AlB2-type niobium diboride / DFT-PBEsol / ρλ product along [001]: 5.831 10⁻¹⁶ Ω m²
W3MoRu2 (P4/mmm) / DFT-PBEsol / ρλ product along [001]: 7.643 10⁻¹⁶ Ω m²